amorphous Ga2O3, Ga atom (bonded to 4 O; 2.53 Å from the defect) at interstitial H (charge -1; as a hydroxyl; nearest metals Ga at 2.5 Å, Ga at 2.5 Å, Ga at 2.7 Å, Ga at 3.2 Å and Ga at 3.2 Å)
functional: HSE06 on r2SCAN geometries
remark: such values missed their lab check; a learned potential made the glass; metals trap two of the electrons; the sign means little, as η is near 1
⁷¹Ga quadrupolar coupling constant C_Q: 19.0 MHz

borophosphosilicate glass with three B and two P to 14 Si (modelled as Si28B6P4O75), reaction B-O + CH3OH → B-OCH3 + H-O of one molecule with one B-O bond, at one 1.35 Å bond picked as typical, with the attacked B bonded to 3 O, and the leaving O to 1 B and 1 Si at an angle of 149° to the bond
functional: PBE0-D3(BJ) on r2SCAN+rVV10 geometries
remark: the same calculation in r2SCAN+rVV10 missed its lab check on reaction energies; the glass is a bond-switching model; the attacked bond doesn't fully break; the energy may include a settling of the glass
energy change on reaction, starting from the free gas and the gas-free glass (negative when favoured): 0.05 eV